* AlGaNAs (P3m1, no. 156), (11-20) surface plane, 7.1 Å thick layer: SevenNet-0 (machine-learned potential) E_surf 0.16 J/m²
* TiBrCl (P4/nmm), (101) surface, 10.8 Å film: DFT-LDA E_surf 0.23 J/m²
* indium(III) antimonide, (110) surface plane, 9.2 Å thick layer: PET-OMat-S (machine-learned potential) E_surf 0.35 J/m²
* L12 AlZr3, (111) surface plane, 5.1 Å thick layer: PET-OMAD-S (machine-learned potential) E_surf 1.62 J/m²
* ThSi2-type barium digermanide, (110) surface plane, 10.0 Å thick layer: PET-OMat-S (machine-learned potential) E_surf 0.44 J/m²
* CuLuNI (P3m1, no. 156), (11-20) surface plane, 3.7 Å thick layer: PBE+D3(BJ) E_surf 0.89 J/m²
* face-centered cubic ruthenium metal, (311) surface plane, 9.2 Å thick layer: GGA-PBE E_surf 2.95 J/m²
* half-Heusler NiScSb, (110) surface plane, 10.7 Å thick layer: PBEsol+U (remark: doubtful: it includes the strain energy of another functional's geometry) E_surf 1.56 J/m²
* Zn5MgO6 (C2, no. 5), (100) surface plane, 4.8 Å thick layer: GGA-PBEsol E_surf 1.10 J/m²
* Mo2W3 (Fmmm, no. 69), (010) surface plane, 4.4 Å thick layer: GGA-PBEsol E_surf 3.28 J/m²
* AlIn2As2Sb (Imm2, no. 44), (100) surface plane, 6.5 Å thick layer: RPBE (remark: doubtful: it includes the strain energy of another functional's geometry) E_surf 0.38 J/m²
* GaAlN2 (R-3m, no. 166), (10-10) surface plane, 3.4 Å thick layer: PET-OMAD-S+D3(BJ) (machine-learned potential) E_surf 2.63 J/m²
* RuNiGe2 (P21), (001) surface, 9.5 Å film: MACE-MPA-0 (machine-learned potential) E_surf 1.51 J/m²
* Al2CaC2 (P2/m, no. 10), (110) surface plane, 7.5 Å thick layer: PET-MAD-S 1.6 (machine-learned potential) E_surf 0.63 J/m²
* cesium hexabromoselenate (Fm-3m, no. 225), (111) surface plane, 18.5 Å thick layer: r²SCAN E_surf 0.09 J/m²
* sodium niobium oxide (R3c, no. 161), (11-20) surface plane, 5.5 Å thick layer: DFT-LDA (remark: doubtful: it includes the strain energy of another functional's geometry) E_surf 0.98 J/m²